Calculated properties

Crystal	Space group	System	Theory	Remark	Result
orthorhombic titanium disilicide (TiSi2)	Fddd	C54-type structure, setting with b < a < c, sheared along [100] on the (001) plane, remaining stresses relaxed to zero	r²SCAN	-	Cauchy shear stress at 1.4% shear strain 1.11 GPa; Cauchy shear stress at 3.5% shear strain 2.81 GPa; Cauchy shear stress at 7% shear strain 5.74 GPa; Cauchy shear stress at 10.5% shear strain 8.71 GPa; Cauchy shear stress at 14% shear strain 11.4 GPa; Cauchy shear stress at 17.5% shear strain 13.7 GPa
F on O's site in amorphous In-Ga-Zn oxide (In:Ga:Zn = 1:3:6)	-	charge -1, as a fluoride ion, with two electrons trapped near it, with F bonded to Ga at 1.99 Å, Zn at 2.00 Å	r²SCAN	a learned potential made the glass; the ion has left its site, so it's more like an interstitial near a neutral vacancy	harmonic wavenumber of the highest localised defect vibration (host immobilised) 362 1/cm; q_Bader of that F -0.79 e
iridium interstitial in amorphous TiSi	-	largest interstitial voids as initial sites, relaxed, arithmetic mean over sites	r²SCAN	this method missed its lab check; a learned potential made the glass; single hops understate the barrier to diffusion	energy barrier of the most facile single hop 1.75 eV; saddle-point energy of the lowest-barrier hop relative to bulk Ir 0.27 eV
aluminum on the hafnium sublattice at the 90-degree head-to-tail (011) domain wall in Pca21-phase HfO2	-	defect on the (0, 0, 0) site of the non-polar parent cell, charge state -1, twinned by (a,c,b) so that b and c interchange, 74 Å² of domain-wall area per defect	PBEsol on r²SCAN+rVV10 geometries	not checked against measurements; the periodic cell distorts the wall's potential step; the wall slides freely from some places; uncorrected for its images' field, which can attract the wall	Eb to the domain wall (positive if attractive) 0.274 eV
Mo substituting for one Si atom at a depth of 0.5 Å in Si-terminated tetragonal WSi2(112)	-	-	BEEF-vdW on rescaled rev-vdW-DF2 geometries	the same calculation in rev-vdW-DF2 missed its lab check on pure metals	substitutional formation energy E_form (Mo supplied by solid molybdenum, Si removed to solid silicon) 1.34 eV; E_segr from a like site at 4.4 Å depth to this site (negative if exothermic) -0.73 eV
amorphous form of InGaZnO4	-	O atom (bonded to 3 In at 2.05 to 2.19 Å), defect-free, melt-quenched sample 4	r²SCAN with semicore states	such values missed their lab check; a learned potential made the glass	¹⁷O quadrupole coupling constant (C_Q) 5.05 MHz
clean (110)-oriented NiAl surface	-	O atom (in OH; bonded to H, and to 2 Al and Ni of the surface; one of 2 alike) of reacted H2O2 (split into 2 × OH (on Al and Ni)), adsorbed at a surface density of 1.08 × 10¹⁴ per cm²	r²SCAN on r²SCAN+rVV10 geometries	other products may be lower	net Bader charge of the oxygen atom in the ground state -1.53 e; Bader charge of O with the core hole (hole charge included) -1.04 e; Bader electrons gained by the adsorbate upon core-hole creation (overestimates the charge transfer) 0.42
otherwise clean Si(001)-2×1	-	reaction AsH2* → AsH* + H* (decomposition of an adsorbed fragment; the group's H moves to a surface Si atom that is bonded to its site, and its As atom bonds to a surface Si atom that is bonded to its site) at neighbouring atoms of two dimers in one row (Si-AsH2 and Si-H), 2.36 nm² cell	RPBE//r²SCAN+rVV10	not checked against measurements; a state with two lone dangling bonds may have a lower, spin-polarized form; the reference surface isn't in its lowest form	reaction energy, E(products) − E(reactants) -0.21 eV
Pd	Fm-3m	extrinsic stacking fault on (111)	r²SCAN	not checked against measurements	planar fault energy 158 mJ/m²; unrelaxed fault energy 161 mJ/m²
Cl-terminated Si0.5Ge0.5(100)-(2×1) surface with one Cl per dimer atom	-	etch step (*Ge)GeCl3 → *GeCl + GeCl2(g) (GeCl2 leaving; once the site has reacted with 2 Cl2), initial bond lengths of one Ge at the site: Ge–Cl 2.17, 2.17 and 2.18 Å, Ge–Ge 2.57 Å, 1.22 nm² surface cell	transition-state theory on rev-vdW-DF2//r²SCAN+rVV10	r2SCAN+rVV10 missed its lab check on barriers; a lower path may exist; includes the strain of a crowded layer; one random arrangement of the alloy	log10 of the rate constant for crossing the barrier (in s⁻¹) at 25 °C 8.6; log10 of the rate constant for crossing the barrier (in s⁻¹) at 250 °C 10.6; log10 of the rate constant for crossing the barrier (in s⁻¹) at 600 °C 11.7
tetragonal pentamolybdenum trisilicide (Mo5Si3)	I4/mcm	Si_i	RPBE	the same calculation in r2SCAN missed its lab check on diffusion in compounds	activation energy for migration within the ab plane 1.18 eV; basal-plane diffusion activation energy Q, E_f + Em, stoichiometric composition at 300 °C 5.86 eV; migration energy Em (∥ c) 0.17 eV; Q∥c (formation plus migration), stoichiometric crystal at 300 °C 4.86 eV
CH3(ads) on Mo(110)	-	surface cell area 1.12 nm²	RPBE//rev-vdW-DF2	-	average adsorption energy per adsorbate at a coverage of 0.9 nm⁻² (negative if bound) -2.04 eV; average adsorption energy per adsorbate at a coverage of 3.6 nm⁻² (negative if bound) -2.05 eV; average adsorption energy per adsorbate at a coverage of 5.3 nm⁻² (negative if bound) -1.94 eV; average adsorption energy per adsorbate at a coverage of 7.1 nm⁻² (negative if bound) -1.78 eV; average adsorption energy per adsorbate at a coverage of 8.9 nm⁻² (negative if bound) -1.56 eV; average adsorption energy per adsorbate at a coverage of 9.8 nm⁻² (negative if bound) -1.41 eV
clean W(110) surface	-	2,2,6,6-tetramethyl-3,5-heptanedione (enol) adsorbed, 1.48 nm² supercell	RPBE//r²SCAN+rVV10	not checked against measurements	molecular ΔE_ads (negative for binding) 0.13 eV
Ca/W co-substituted Pca2₁ ZrO2 (Ca on 6.25% of cation sites, W on 6.25% of cation sites)	-	0 GPa, Zr28Ca2W2O64 quasirandom supercell, single configuration	r²SCAN+rVV10	not checked against measurements	mean high-frequency relative permittivity 5.10
neutral V atom interacting with a neutral Xe atom in vacuum	-	lowest electronic state found, unrestricted calculation	scalar-relativistic r²SCAN	-	N↑ − N↓ at 2.2 Å separation 5; N↑ − N↓ at 2.4 Å separation 5; N↑ − N↓ at 2.6 Å separation 5; N↑ − N↓ at 2.8 Å separation 5; N↑ − N↓ at 3 Å separation 5
amorphous In-Ga-Zn-O (In:Ga:Zn = 1:1:4)	-	O atom (bonded to 3 In and 1 Zn; 3.55 Å from the defect) at interstitial H (charge -1; as a hydroxyl; nearest metals Zn at 2.2 Å, Zn at 2.4 Å, Zn at 2.4 Å, Ga at 2.6 Å and In at 2.9 Å)	r²SCAN	such values missed their lab check; a learned potential made the glass; it may ionize in a larger cell; metals trap two of the electrons, and in HSE06 such forms are almost never as stable as charge +1	¹⁷O quadrupole coupling constant (C_Q) 4.18 MHz; quadrupole asymmetry parameter η 0.29
individual Hf atom on a free-standing 1H-MoS2 membrane with a hole of one Mo atom and the six S atoms bonded to it	-	adsorption site, 74-atom periodic sheet	HSE06+rVV10 on r²SCAN+rVV10 geometries	-	HOMO level, with the atom-side vacuum level as zero -6.08 eV; E_LUMO − E_vac (atom side) -5.53 eV
SiMe3(OMe) adsorbed on hydroxylated α-Al2O3(0001), with 15.3 bridging OH per nm²	-	0.73 intact molecules per nm²	ωB97M-V//r²SCAN+rVV10	not checked against measurements	adsorbate binding energy Eb (more negative = stronger binding) -0.78 eV
bare Cu(111) surface	-	ordered monolayer of the thiol C6H6S (R-SH → RS* + ½ H2, R = phenyl), 3.64 molecules/nm², 1 per cell	BEEF-vdW on rev-vdW-DF2 geometries	not checked against measurements; without the metal adatoms that real thiolates bind	average reaction energy per adsorbate (uncoated surface and gas as reference, negative = favourable) -0.96 eV
gaseous Sb2Cl10 in the saturated vapor over solid Sb2Cl10 (SMILES [Cl][Sb-]1([Cl])([Cl])([Cl])[Cl+][Sb-]([Cl])([Cl])([Cl])([Cl])[Cl+]1)	-	molecular crystal, space group P21/c, 4 formula units per primitive cell	PBE0-D4//rev-vdW-DF2	the same calculation in rev-vdW-DF2 missed its lab check on differences between like compounds; melting and decomposition are ignored	vapour-phase mole fraction at the temperature where the vapour pressure reaches 1 Torr 3.6e-08
Σ3 (110) twist grain boundary in rock-salt TaC	-	-	PBEsol + Landauer transport	the same calculation in r2SCAN missed its lab check on pure metals' clean boundaries	resistance–area product (RA) 1.47 fΩ m²; mean electron reflection probability 61.2 %; Landauer conductance per unit area 0.4166 ×10¹⁵ S/m²
CH2NH adsorbed on Si-terminated ZrSi2(021) (axes c < a < b)	-	-	r²SCAN+rVV10//rev-vdW-DF2	the same calculation in rev-vdW-DF2 missed its lab check	adsorption energy ΔE_ads (exothermic negative) -2.15 eV; formation energy relative to CH4(g), NH3(g) and H2(g) 0.54 eV
the gas-phase reaction SnCl3(NMe2) → SnCl2(NMe2) + Cl	-	-	ωB97M-V//PBE0-D3(BJ)	-	BDE at 298 K 329.1 kJ/mol; Gibbs energy change on reaction at 298 K and 1 bar 283 kJ/mol; Gibbs energy change on reaction at 500 K and 1 bar 251 kJ/mol; Gibbs energy change on reaction at 700 K and 1 bar 220 kJ/mol
reaction N2H4* + I* → NH2NH* + HI* on the N/Ti-terminated TiN(100) surface	-	-	rev-vdW-DF2	not checked against measurements	surface reaction energy ΔE, each adsorbate in its own cell 1.62 eV